* carbon (space group Fd$\bar{3}$m, no. 227), magnesium at a substitutional site next to oxygen at a substitutional site, q = -2, point group Cs: RPBE at r2SCAN's lattice interatomic distance d_O–C from the defect O, averaged over 2 adjacent C atoms 1.382 angstrom